We ran PET-OMat-S (machine-learned potential) on Ga5PAs4 (I-4) (-1.5% biaxial strain in the (001) plane) and found that its energy relative to the unstrained cell is 3.484 meV/atom and its mean in-plane stress, positive in tension is -1.642 GPa.